According to PBEsol, the (010) Mg$_{2}$ZrO$_{4}$ surface (C2/m) (film thickness 6.6 Å) has a surface energy of 1.23 J/m².
According to PBEsol+D3(BJ), CuAlSe2 (P42/m) (remark: doubtful: it includes the strain energy of another functional's geometry) has a formation energy of -0.33 eV per atom.